Calculated properties

| Compound | Space group | Functional | Result |
|---|---|---|---|
| calcium ferrite-type NaRh2O4 | - | DFT (r2SCAN) | product of resistivity and electron mean free path along the least favourable axis 302 ×10⁻¹⁶ Ω m²; transport spin polarization P_t -62 % |
| Ag2 Al1 Pd2 Sr1 | Cmmm | DFT (r2SCAN) | product of resistivity and electron mean free path along the least favourable axis 19.3 ×10⁻¹⁶ Ω m² |
| Ge2 La1 Ni4 | R-3m | DFT (r2SCAN) | product of resistivity and electron mean free path along the least favourable axis 19.7 ×10⁻¹⁶ Ω m² |
| Ag1 Pd3 S1 | Pma2 | DFT (r2SCAN) | product of resistivity and electron mean free path along the least favourable axis 26.7 ×10⁻¹⁶ Ω m² |
| Au5 Ba1 Ca4 | P4/mmm | DFT (r2SCAN) | product of resistivity and electron mean free path along the least favourable axis 18.1 ×10⁻¹⁶ Ω m² |
| Pd9Al2Bi | P4/mmm | DFT (r2SCAN) | product of resistivity and electron mean free path along the least favourable axis 17.6 ×10⁻¹⁶ Ω m² |
| Al3 Nb1 Pd2 | P4/mmm | DFT (r2SCAN) | product of resistivity and electron mean free path along the least favourable axis 15.1 ×10⁻¹⁶ Ω m² |
| Cu1 Mg3 Pt1 Rh1 Y3 | P-6 | DFT (r2SCAN) | product of resistivity and electron mean free path along the least favourable axis 31.6 ×10⁻¹⁶ Ω m² |
| Ag6 Ga1 Mg2 | P42/mnm | DFT (r2SCAN) | product of resistivity and electron mean free path along the least favourable axis 16.0 ×10⁻¹⁶ Ω m² |
| Ge2 La6 S1 Te3 | C2/m | r2SCAN+rVV10 | product of resistivity and electron mean free path along the least favourable axis 37.0 ×10⁻¹⁶ Ω m² |
| Fe1 Ir1 Ni1 Ta1 | Pmmm | DFT (r2SCAN) | product of resistivity and electron mean free path along the least favourable axis 17.1 ×10⁻¹⁶ Ω m²; transport spin polarization P_t -51 % |
| Ag4 Mg3 Zn1 | I4/mmm | DFT (r2SCAN) | product of resistivity and electron mean free path along the least favourable axis 10.3 ×10⁻¹⁶ Ω m² |